Calculated properties

TiNbCu2Ge4 (P4mm) | r2SCAN | unscreened plasma energy of free electrons 2.99 eV | least unscreened plasma energy over polarisations 1.72 eV | lowest plasmon 18.42 eV | sunlight absorbed by an opaque piece 44 % | daylight through a 10 nm film 17 % | width of hyperbolic range 0.00 eV
FeTi6N4 (Cmcm, No. 63) | r2SCAN | colour CIELAB (L*) 78 | colour CIELAB (a*) 1 | colour CIELAB (b*) 2 | colour CIELAB (C*) 3
Y20Ge12C (P2/m, No. 10) | r2SCAN | field gradient Vzz (C) -0.08 ×10²¹ V/m² | field gradient's asymmetry (C) 0.15
Ga2TeS2 (Cc, No. 9) | r2SCAN+rVV10 | elastic constant (C44) 20.8 GPa | elastic constant (C55) 20.9 GPa | elastic constant (C66) 17.7 GPa | elastic constant (C15) -2.4 GPa | elastic constant (C25) -0.5 GPa | elastic constant (C35) -1.9 GPa
C16H18O2 (C2/c, No. 15) | r2SCAN+rVV10 | mean electron mass 2.00 m_e
Tl2SrThCl8 (Pmmm, No. 47) | r2SCAN+rVV10 | energy above hull 70 meV/atom | cohesive energy 4.14 eV/atom | density 4.73 g/cm³ | formation energy with spin-orbit coupling -2.151 eV/atom
Cu2Ni3Se8 (C2/m, No. 12) | r2SCAN | resistivity times mean free path along worst axis 31.8 ×10⁻¹⁶ Ω m²
BaSr2Al2As4 (C2/m) | r2SCAN+rVV10 | distance to the next valence band 0.40 eV